Computed values

Within DFT (PBE), Mg3ZnO4 (Cmmm) (+1.5% uniaxial strain along [100], other dimensions held) is found to have a computed VBM–CBM gap of 3.1 eV.
ordered Sc₀.₇₅In₀.₂₅N (C2/m) (C2/m order with 46% unlike pairs) was studied in DFT (PBEsol), where its mean atomic volume equals 12 A^3/atom.
Zn₄TeO₇ (F-43m) was studied in r2SCAN+rVV10, where its computed min. direct gap equals 0.358 eV.
Within WC, Pb₂CO₃Br₂ (P4/mbm) (at 5 GPa) is found to have a harmonic average of the effective mass of holes over crystal directions of 0.713 m_0.